Simulation summary

DFT-PBEsol run on TiCoNi2Al2 in Amm2, neutral Al monovacancy (V_Al) (next to 4 Al, 4 Co, 4 Ni and 2 Ti), cell size N_atoms = 24 finished: density of states within about 0.4 eV of the Fermi level = 0.694 states/eV per atom
DFT (r2SCAN) run on zincblende InBi finished: density of states within about 0.4 eV of the Fermi level = 0.077 states/eV per atom
DFT-PBE run on SrMn2As2 in P-3m1, neutral As vacancy, under -1.6% of biaxial strain in the (0001) plane (on the ordered crystal's own axes), 30-atom cell (remark: doubtful) finished: density of states within about 0.4 eV of the Fermi level = 0.417 states/eV per atom, spin polarisation near the Fermi level = -0.11 %
DFT-PBE run on CsTlI2Br in P4/mmm finished: density of states within about 0.4 eV of the Fermi level = 0.235 states/eV per atom
DFT (r2SCAN) run on TaS2, Cl substitutional on S (Cl_S) in a sheet, 1 out of 24 finished: density of states within about 0.4 eV of the Fermi level = 0.317 states/eV per atom
WC run on Ti3Cu2Al2 in I4mm, Pt substitutional on Cu (Pt_Cu) (site 2 of 2), Pt doping level: 25% finished: density of states within about 0.4 eV of the Fermi level = 0.755 states/eV per atom
PBE+D3(BJ) run on TaMoS2Se2 in P3m1, Cl substitutional on S (Cl_S) (next to 3 Mo), -1.5% equibiaxial strain parallel to (0001), Cl doping level 12.5% (remark: doubtful: the average over energy may be far from the value at the Fermi level itself, and can even change the other way) finished: density of states within about 0.4 eV of the Fermi level = 0.434 states/eV per atom
WC run on Nb2InC MAX phase finished: density of states within about 0.4 eV of the Fermi level = 0.452 states/eV per atom
optB88-vdW run on Pt2SSe2Te in P3m1, neutral antisite S on the Se sublattice (S_Se) (site 1 of 2), cell size N_atoms = 24 finished: density of states within about 0.4 eV of the Fermi level = 0.284 states/eV per atom
revTPSS run on TaMoN2 in Pmm2, neutral Mo monovacancy (V_Mo), cell size N_atoms = 32 finished: density of states within about 0.4 eV of the Fermi level = 0.261 states/eV per atom
DFT-PBEsol run on Hf2CN in P-3m1 finished: density of states within about 0.4 eV of the Fermi level = 0.299 states/eV per atom
DFT-PBEsol run on CoCuAl in F-43m finished: density of states within about 0.4 eV of the Fermi level = 0.971 states/eV per atom